First-principles data

tetragonal In1 Mo1 Zr2 (space group P4/mmm) / anisotropic Eliashberg theory in r2SCAN / Tc within anisotropic Migdal-Eliashberg theory at the r2SCAN level: 1.8 K
cubic Nb6 Pd1 Pt1 (space group Pm-3) / anisotropic Eliashberg theory in r2SCAN / Tc within anisotropic Migdal-Eliashberg theory at the r2SCAN level: 11.7 K
Nb2SnC MAX phase / anisotropic Eliashberg theory in r2SCAN / Tc within anisotropic Migdal-Eliashberg theory at the r2SCAN level: 1.4 K; vs experimental value: superconducting temperature 7.8 K